Simulation summary

Crystal  Symmetry  Case  Method  Remark  Result
BaCrO6Te  C2  -  r2SCAN and HSE06  -  stiffness matrix element C11 226 GPa; stiffness matrix element C12 97.8 GPa; stiffness matrix element C13 53.6 GPa; stiffness matrix element C22 212 GPa; stiffness matrix element C23 50.9 GPa; stiffness matrix element C33 117 GPa
Bi2CaSe4  R-3m  electron transport  HSE06 + SOC  -  peak thermoelectric power factor per relaxation time at 600 K for a thermopower magnitude of 100 μV/K or more 4.9 ×10¹⁰ W/(m K² s); peak thermoelectric power factor per relaxation time at 900 K for a thermopower magnitude of 100 μV/K or more 8.3 ×10¹⁰ W/(m K² s)
Ca2P2Se6  R-3  at a temperature of 300 K  r2SCAN+rVV10  -  third-order anharmonic force in classically sampled thermal configurations as a percent of the harmonic force 17; 4ph percentage of the scattering rate of heat-carrying modes 14; percentage of κ_lat carried by phonon coherences 4
As2Cu4Sr  R-3m  electron transport  r2SCAN + SOC  The undoped crystal's own electrons and holes change the coefficient by 10 μV/K or more up to 10²¹ per cm³ at 300 K, up to 10²¹ at 600 K and up to 10²¹ at 900 K, and the second set's often at heavier doping and lower temperature too. Those values hang on the overlap, and on giving electrons and holes the same relaxation time. r2SCAN can close a real gap. HSE06 gives these bands no gap  thermopower at 600 K for a doping level of 1e+18 cm⁻³ -19 uV/K; thermopower at 600 K for a doping level of 1e+19 cm⁻³ -19 uV/K; thermopower at 600 K for a doping level of 1e+20 cm⁻³ -19 uV/K; thermopower at 600 K for a doping level of 1e+21 cm⁻³ -17 uV/K